Formula  Space group  Method  Result
IrSn  P6/mmm  r²SCAN  states at the Fermi level per eV per atom of its element (Ir 5d) 0.24; states at the Fermi level per eV per atom of its element (Sn 5s) 0.027; states at the Fermi level per eV per atom of its element (Sn 5p) 0.22
LaNiPd  Immm  r²SCAN  states at the Fermi level per eV per atom of its element (La 5d) 0.51; states at the Fermi level per eV per atom of its element (La 4f) 0.047; states at the Fermi level per eV per atom of its element (Ni 3d) 0.78; states at the Fermi level per eV per atom of its element (Pd 4d) 0.30
tetragonal La2AuIn8  P4/mmm, no. 123  r²SCAN  states at the Fermi level per eV per atom of its element (La 5d) 0.52; states at the Fermi level per eV per atom of its element (La 4f) 0.16; states at the Fermi level per eV per atom of its element (Au 5d) 0.10; states at the Fermi level per eV per atom of its element (In 5s) 0.095; states at the Fermi level per eV per atom of its element (In 5p) 0.29
tetragonal Sc2CoPd  P4/mmm, no. 123  r²SCAN  states at the Fermi level per eV per atom of its element (Sc 3d) 0.46; states at the Fermi level per eV per atom of its element (Co 3d) 0.18; states at the Fermi level per eV per atom of its element (Pd 4d) 0.13
tetragonal Y2Cu3ZnGe4  P-4m2, no. 115  r²SCAN  states at the Fermi level per eV per atom of its element (Y 4d) 0.37; states at the Fermi level per eV per atom of its element (Cu 3d) 0.093; states at the Fermi level per eV per atom of its element (Zn 3d) 0.010; states at the Fermi level per eV per atom of its element (Ge 4s) 0.040; states at the Fermi level per eV per atom of its element (Ge 4p) 0.22
rhombohedral Sr2Mg2Al15  R-3m, no. 166  r²SCAN  states at the Fermi level per eV per atom of its element (Sr 4d) 0.30; states at the Fermi level per eV per atom of its element (Al 3p) 0.25
orthorhombic Pd2CuIn  Pmmn, no. 59  r²SCAN  states at the Fermi level per eV per atom of its element (Pd 4d) 0.19; states at the Fermi level per eV per atom of its element (Cu 3d) 0.10; states at the Fermi level per eV per atom of its element (In 5s) 0.065; states at the Fermi level per eV per atom of its element (In 5p) 0.40
rhombohedral Pu2RhCu3  R-3m, no. 166  r²SCAN  states at the Fermi level per eV per atom of its element (Pu 6d) 0.47; states at the Fermi level per eV per atom of its element (Pu 5f) 1.43; states at the Fermi level per eV per atom of its element (Rh 4d) 0.31; states at the Fermi level per eV per atom of its element (Cu 3d) 0.097